Calculated properties

[r²SCAN] tetragonal ordered Mo0.5W0.5O3 (P4mm), -0.8% uniaxial deformation along [110] (remark: doubtful: two programs disagree under PBEsol): hole effective mass (harmonic mean over directions) = 1.779 m₀
[PBEsol] tetragonal AlGa4CuTe8 (P-42m), +3% uniaxial deformation along [001] (remark: doubtful: the gap is so narrow that the bands may be crossed or inverted): calculated minimum direct band gap = 0.136 eV